Calculations on Y-doped tetragonal (P42/nmc) Hf0.5Zr0.5O2 with Y on 6.25% of cation sites and compensating vacancies on 1.56% of O sites (εxx = εyy = -3% referred to the polar phase's (111) plane, this phase's own lowest-energy orientation, one SQS realization, Hf15Zr15Y2O63) with r2SCAN+rVV10 (remark: not checked against measurements; the tetragonal cell is distorted, and is tetragonal only on average) yield a mean optical permittivity of 4.68. Calculations on the Σ27 (115)[1-10] symmetric tilt grain boundary in rock-salt TiC with DFT (r2SCAN) (remark: not checked against measurements) yield a work of separation to the crystal's plain, relaxed faces of 4.40 J/m² and a work of cleaving the perfect crystal on the boundary's planes of 6.28 J/m². Calculations on Mo(PhEt)2 adsorbed on Mo(110) precovered with 4.6 CN per nm² (1.75 nm² cell, PhEt: ethylbenzene) with rev-vdW-DF2 (remark: this method missed its lab check on clean surfaces) yield an adsorption energy (negative if bound) of -1.80 eV and a change in adsorption energy from the clean surface (positive if weaker) of 0.40 eV. With HSE06 on r2SCAN geometries, we obtain for an O atom (bonded to 3 In and 1 Zn; 3.41 Å from the defect) at an O vacancy (charge +2; the missing O was bonded to 4 In; nearest metals In at 1.8 Å, In at 2.3 Å, In at 2.7 Å, In at 2.7 Å and In at 3.4 Å) in amorphous indium zinc oxide with an atomic In:Zn ratio of 1:1 (remark: such values missed their lab check; a learned potential made the glass; the structure isn't a minimum in HSE06; includes a lasting rearrangement of the glass) a quadrupole coupling C_Q of ¹⁷O of -4.43 MHz.